Calculated properties

PET-OMat-S (machine-learned potential) run on Ru2FeV in Fm-3m finished: enthalpy of formation = -0.09 eV/atom
PBE+D3(BJ) run on monoclinic SnSSe in P2/m, +2% uniaxial strain along [001] finished: strain energy = 2.850 meV/atom, σ (uniaxial, tension positive) = 1.903 GPa
LDA+U run on tetragonal Ba2TiSnO6 in P4/mmm, -1.2% uniaxial strain along [001] finished: volume per atom = 12.9 Å³/atom
PBE+U run on orthorhombic Ag2PdCoF7 in Imma finished: net magnetization = 0.25 Bohr magnetons per atom
rev-vdW-DF2 run on trigonal FeBN2 in P-3m1, at 8 GPa finished: electronic density of states near the Fermi level (within about 0.2 eV) = 0.447 states/eV per atom
DFT (r2SCAN) run on monoclinic In3B5As8 in Pm finished: volumetric mass density = 5.402 g/cc, nearest-neighbor distance averaged over all atoms = 2.128 angstrom, a-axis length = 8.815 angstrom, cell parameter along the b axis = 3.469 angstrom, c lattice constant = 10.07 angstrom, β angle of the conventional unit cell = 95.17 degrees
DFT-PBEsol run on trigonal Li2CuN in P3m1, +4.5% uniaxial strain along [11-20], other dimensions held finished: calculated E_gap = 0.00 eV
PET-OMat-S (machine-learned potential) run on orthorhombic InGa2P2Sb in Imm2 finished: volume per atom = 25.4 Å³/atom
HSE06@PBE run on tetragonal SrCdBiF in P4/nmm finished: calculated smallest valence-to-conduction band gap at the same k-point = 1.119 eV
DFT-PBEsol run on hexagonal Nb4Al3C6 in P6_3/mmc finished: volume per atom = 11.1 Å³/atom
DFT (r2SCAN) run on tetragonal VPdGe in P4/nmm finished: volume per atom = 14.9 Å³/atom
DFT (r2SCAN) run on orthorhombic Hg4Se3Te in Pmm2 finished: wavenumber of the lowest-lying optical phonon at the Brillouin zone centre (negative if imaginary) = 14.16 cm⁻¹